At the r2SCAN+rVV10 level, CoPt₄Cu₇ [#10] (remark: doubtful: it includes the strain energy of another functional's geometry) shows an energy of mixing ΔE_mix (reference states: Co₅Cu₇ and Pt₅Cu₇, both in space group Cmmm) of -44.51 meV/atom.